DFT results

r2SCAN+rVV10 gives monolayer WSe2 with an adsorbed Al_4 cluster (best structure from the search, no reaction with the substrate) (remark: this method missed its lab check) a formation energy per atom with respect to bulk metal of 1.72 eV, a mean adsorption energy per atom relative to free atoms (positive = exothermic) of 2.02 eV and a binding energy relative to separate adsorbed clusters of 2 and 2 atoms (positive if bound) of 2.42 eV.

RPBE//rev-vdW-DF2 predicts that CH3CH2I/Cu(111) (remark: the same calculation in rev-vdW-DF2 missed its lab check) has an adsorption energy (negative values indicate binding) of 0.15 eV and a formation energy relative to CH4(g), HI(g) and H2(g) of 1.61 eV.